Simulation summary

| Compound | Symmetry | Case | Functional | Remark | Result |
|---|---|---|---|---|---|
| hydroxylated α-Al₂O₃(0001), with 15.3 bridging OH per nm² | - | reaction O-H* + Sn(tBu)(NMe2)3 → O-Sn(tBu)(NMe2)2* + HNMe2 (first ligand exchange), lateral cell size 1.37 nm² | r²SCAN+rVV10 | charges from the smooth valence density | net charge on the reacting H atom from Bader analysis of the transition state 0.58 e; net charge on the reacting Sn atom from Bader analysis of the transition state 2.00 e; net charge on the reacting N atom from Bader analysis of the transition state -1.22 e |
| a-Ga-Zn-O (cation ratio Ga:Zn = 1:1) | - | Ga atom (with a share of the trapped electrons; neighbours O at 1.88 and 1.92 Å; H at 1.69 Å; nearest metal Ga at 2.47 Å; 1.09 Å from the defect) at an O vacancy holding one H (charge -1; as H on metal; the missing O was bonded to 2 Ga and 2 Zn; nearest metals Ga at 1.1 Å, Ga at 1.7 Å, Zn at 2.3 Å, Zn at 2.4 Å and Zn at 3.5 Å) | LAK on r²SCAN geometries | such values missed their lab check; a learned potential made the glass; metals trap two of the electrons | ⁷¹Ga quadrupolar coupling constant C_Q 13.4 MHz; η (EFG) 0.64 |
| HI* → H* + I* on Cl-precovered Mo(110) (8.9 Cl/nm²) | - | lateral cell area: 1.12 nm² | RPBE//rev-vdW-DF2 | the layer rearranges into a higher form than its reference, and a lower one may exist; the barrier may be too low, as DFT didn't follow the whole path | reverse activation barrier from the separately adsorbed products 0.81 eV; TS energy vs. gas-phase reactant 1.16 eV |
| RuO₄* → RuO₃* + O* over RuSi(110) in the CsCl structure type, Ru/Si-terminated, carrying 4.1 N(CH₃)₂/nm² | - | lateral cell area: 0.97 nm² | RPBE//rev-vdW-DF2 | the surface itself rearranges; the layer rearranges into a higher form than its reference, and a lower one may exist; an adsorbed state may be short-lived; only an estimate, as no saddle converged | transition-state energy relative to the adsorbed reactant 1.19 eV |
| a free-standing (101) film of 6 cation layers cut from tetragonal (P42/nmc) ZrO2 | - | indexed on a 3.6 × 3.6 × 5.2 Å cell, with 2 H2O taken up on each face, doped with 1 Ti for Zr per 45 Å² cell, dopants in the second cation layer | LDA on r²SCAN+rVV10 geometries | not checked against measurements; sensitive to the arrangement of H | doping-induced shift of the dopant-side vacuum level relative to the far-side vacuum level 0.19 eV |
| CH₃OH(ads) → CH₂OH(ads) + H(ads) on acetylacetonate-covered Ru(101̄5) (1.8 ligands/nm²) | - | 1.69 nm² cell, acac: acetylacetonate | harmonic transition-state theory on r²SCAN+rVV10//rev-vdW-DF2 | the same calculation in rev-vdW-DF2 missed its lab check on clean surfaces' barriers; any barrier to entering the layer is left out | log₁₀ of the reaction probability per gas-surface collision at 300 °C, without blocking by the layer 0.0 |
| W₃₀Si₄₅C₂₅ in the amorphous state | - | rapidly cooled from the liquid state | LDA on PBEsol geometries | some light atoms bonded to each other; a learned potential made the glass | DOS(EF) 0.35 states/(eV atom) |
| AlP (F-43m) with Si on 1.56% of the P sites (3.8×10²⁰ cm⁻³) | - | periodic array of neutral dopants, at the undoped r2SCAN lattice, site symmetry -43m, no spin-orbit coupling | TASK on r²SCAN geometries | not checked against measurements; another form is close in energy, and other methods may prefer it; its carriers are neither clearly free nor bound | CBM energy of the doped crystal relative to the pristine CBM, after alignment at the host cores 0.013 eV; spectral weight retained by the conduction band edge 100 %; Si-projected weight of the conduction-band edge 0.5 %; CBM spin splitting (minority − majority) 0.003 eV |
| cobalt segregated at the Ir(111)∥N-terminated wz-AlN(0001̄) coincidence interface | - | one impurity atom per 0.77 nm², near-coincidence match of 4:3 surface cells, in-plane rotation 30°, misfit accommodated by straining AlN 1% and 1% | DFT (PBEsol) | not checked against measurements; an idealized interface, with no sites tried inside the AlN | ΔE_seg for the most stable segregation site, bulk Ir substitutional reference (negative = attractive) -0.38 eV |
| initial complex formed by YCl₃ and SiHCl₃ en route to Y(SiCl₃)Cl₂ and HCl via gas-phase silylation | - | singlet state | PW6B95-D3(BJ)//ωB97X-D3(BJ) | not checked against measurements | ΔH_298 with respect to the isolated reactants -61.7 kJ mol⁻¹ |
| amorphous SiO2 with 4.1 OH per nm² | - | reaction O-H* + O-PO(OMe)2* → (O)2PO(OMe)* + MeOH (later ligand exchange; following O-H* + PO(OMe)3 → O-PO(OMe)2* + MeOH; the grafted P is bonded to one O of the surface), 1.45 nm² cell | transition-state theory on RPBE//r²SCAN+rVV10 | r2SCAN+rVV10 missed its lab check on barriers; one patch of a glass that a learned potential made | log₁₀(k/s⁻¹) for barrier crossing at 100 °C -20.3; log₁₀(k/s⁻¹) for barrier crossing at 200 °C -13.6; log₁₀(k/s⁻¹) for barrier crossing at 300 °C -9.3; log₁₀(k/s⁻¹) for barrier crossing at 400 °C -6.3 |
| bare CoSi2(111), ending in a Si-Co-Si trilayer | - | ordered monolayer of the carboxylic acid C13H26O2 (R-COOH → RCOO* + ½ H2, R = dodecyl), 5.47 molecules per nm², 2 per cell | optB88-vdW on rev-vdW-DF2 geometries | this kind of calculation missed its lab check; such changes were mostly too negative; noisy by about 0.05 eV; includes a rearrangement of the surface | Φ_coated − Φ_uncoated -1.90 eV |
| Nb4N3 | I4/mmm | Bi migration by the vacancy mechanism, on Nb's site, paired with a vacancy of Nb | r2SCAN meta-GGA | not checked against measurements; activation energies built on it missed their lab check | Em in the (001) plane 5.22 eV; upper-bound activation energy for migration in three dimensions 5.43 eV; E_saddle,max (solute hops) − E_min (solute–vacancy pair) 4.33 eV |
| missing C atom near the SiO₂/4H-SiC(112̄0) interface | - | on the 4H-SiC side, 6.9 Å from interface 1, site with 4 Si nearest neighbors | HSE06 hybrid DFT | one site in one model | net magnetic moment (spin only) in charge state -2 0.00 μB; d(Si–Si), shortest across the vacancy in the -2 charge state 2.45 Å |
| a-In-Zn-O (cation ratio In:Zn = 5:1) | - | O atom (neighbours In at 2.05 Å (which has 4 O), In at 2.15 Å (5 O), In at 2.25 Å (5 O), In at 2.38 Å (6 O); 2.63 Å from the defect) at an O vacancy (charge +2; the missing O was bonded to 2 In and 2 Zn; nearest metals Zn at 2.3 Å, In at 2.4 Å, In at 2.4 Å, Zn at 2.7 Å and In at 3.8 Å) | HSE06 on r²SCAN geometries | such values missed their lab check; a learned potential made the glass | oxygen-17 quadrupolar coupling C_Q -1.80 MHz; η (EFG) 0.67 |
| H-adsorbed β-Si₃N₄(101̄0) (9.1 atoms/nm² added to the pristine surface) | - | A = 1.32 nm² per surface cell | HSE06//r²SCAN+rVV10 | a rebuilt layer, which a real surface needn't reach | valence-band maximum (VBM) of the upper half-slab on the absolute vacuum scale -6.06 eV; local LUMO energy in the slab's upper half (vacuum level as zero) -0.69 eV |
| ferroelectric o-phase (Pca21) Hf₀.₅Zr₀.₅O₂ (001) layer between two grounded Ti-terminated TiN (111) contacts | - | 8 cation planes thick, ordered alloy, at -1% biaxial strain, rock-salt TiN strained to fit the film, abrupt single-domain model, polarization counted from cubic fluorite | LDA on r²SCAN+rVV10 geometries | the same calculation in HSE06 missed its lab check | φBn at the interface where P points from the film into the electrode 0.83 eV |
| amorphous phase of In-Ga-Zn-O with 5:1:6 cation stoichiometry | - | Zn atom (with a share of the trapped electrons; neighbours O at 1.90, 1.94 and 2.04 Å; nearest metal In at 2.53 Å; 2.26 Å from the defect) at interstitial H (charge -1; as a hydroxyl; nearest metals Zn at 2.3 Å, Zn at 2.4 Å, Zn at 2.5 Å, In at 2.5 Å and Zn at 2.8 Å) | r2SCAN meta-GGA | not checked against measurements; a learned potential made the glass; it may ionize in a larger cell; metals trap two of the electrons, and in HSE06 such forms are almost never as stable as charge +1; without the cell's charged background, about 0.2 eV higher per unit of positive charge; with the core hole its sign may differ | Zn 1s binding energy shift in the initial-state approximation, relative to the Zn mean in the pristine film 0.59 eV; initial-state chemical shift of the Zn 1s XPS binding energy from the same atom's defect-free value 0.63 eV |
| vanadium nitride (VN) | P6̄m2, no. 187 | Zr diffusing by the vacancy mechanism, substituting for V, as a complex with a vacant V site | PBEsol on r²SCAN geometries | not checked against measurements; a structure wasn't relaxed in its final electronic state; activation energies built on it missed their lab check | Em in the (001) plane 3.03 eV; upper-bound activation energy for migration in three dimensions 3.19 eV; E_saddle,max (solute hops) − E_min (solute–vacancy pair) 2.04 eV |
| gas-phase dissociative ionization e⁻ + Pt(CO)3(NMe3) → Pt(CO)2(NMe3) + CO⁺ + 2 e⁻ | - | - | PBE0-D3(BJ)//ωB97X-D3(BJ) | not checked against measurements | reaction threshold energy from thermochemistry at 0 K 14.85 eV |
| the reaction H2O2* → 2 OH* on Ir(111) precovered with 1.9 (MeCp) per nm² | - | 1.61 nm² cell | harmonic transition-state theory on rev-vdW-DF2 | this method missed its lab check on clean surfaces' barriers; no saddle was found on the path | log10 of the forward rate constant in s⁻¹ at 200 °C 13.0; log10 of the forward rate constant in s⁻¹ at 300 °C 13.1; log10 of the forward rate constant in s⁻¹ at 400 °C 13.1; log10 of the reverse rate constant in s⁻¹ at 300 °C, per site at unit coverages -8.9 |
| amorphous phase of In-Ga-Zn-O with 1:3:6 cation stoichiometry | - | O atom (bonded to 4 Zn; 3.30 Å from the defect) at an O vacancy (charge 0; the missing O was bonded to 1 Ga and 3 Zn; nearest metals Zn at 1.7 Å, Zn at 1.7 Å, Zn at 1.9 Å, Ga at 2.1 Å and Ga at 3.3 Å) | r2SCAN meta-GGA | not checked against measurements; a learned potential made the glass; with the core hole its sign may differ | O 1s binding energy shift in the initial-state approximation, relative to the O mean in the pristine film 0.03 eV; initial-state chemical shift of the O 1s XPS binding energy from the same atom's defect-free value 0.05 eV |
| Se-doped 4H-SiC (P6₃mc, 1.3×10²¹ cm⁻³, 2.78% of Si sites substituted) | - | periodic array of neutral dopants, site beside 4 C (quasi-cubic), at the undoped r2SCAN lattice, site symmetry 3m | r2SCAN meta-GGA | not checked against measurements; another form is close in energy, and other methods may prefer it | ⟨dNN⟩ around Se 2.088 Å; shortest nearest-neighbour bond length at the selenium atom 2.087 Å; largest distance from Se to a nearest neighbor 2.089 Å; distance of Se from the ideal lattice position 0.01 Å; mean NN distance dNN of the replaced atom (undoped host) 1.885 Å; average relative lattice constant change expected on relaxing the supercell 0.410 % |
| reaction SiHI₃* → SiHI₂* + I* on Ni-terminated δ-Ni₂Si(100) (axes b < a < c) precovered with 2.9 PF₃ per nm² | - | lateral cell area: 1.05 nm² | harmonic transition-state theory on RPBE//rev-vdW-DF2 | the layer rearranges into a higher form than its reference, and a lower one may exist; an adsorbate has partly split; an adsorbed state may be short-lived | log10 of the forward rate constant in s⁻¹ at 200 °C 9.8; log10 of the forward rate constant in s⁻¹ at 300 °C 10.2; log10 of the forward rate constant in s⁻¹ at 400 °C 10.6 |